Calculated properties

| Formula | Symmetry | Theory | Result |
|---|---|---|---|
| MgCo2B2 | I4/mmm | DFT-r2SCAN | calculated band gap 0.0 eV |
| MgPb3Sn2S6 | P3m1 | PET-OMat-S (machine-learned potential) | B0 54 GPa |
| TlSr2BiO5 | Immm | LAK | effective mass of electrons 1.34 m_e |
| Zn2SnSe4 | I-42m | SevenNet-0 (machine-learned potential) | volume 27 Å^3/atom |